Computed values

Within HSE06 hybrid DFT, CoAlGe [P4/nmm] (+2% biaxial strain in the (110) plane) is found to have a theoretical E_gap of 0.0 eV.
orthorhombic Ga5N2As3 [Imm2] was studied in r²SCAN+SOC, where its theoretical E_gap equals 0.0 eV.
Within GGA-PBEsol, monoclinic AlGaZnS2O2 [C2] is found to have a theoretical E_gap of 1.3 eV.
Within TASK, Ga3B2As5 [I-4m2] is found to have a theoretical E_gap of 0.8 eV.